First-principles data

formula & symmetry & method & theoretical electronic band gap [eV] \\
\hline
ZnAl2As4 & P21, #4 & HSE06 & 1.82 \\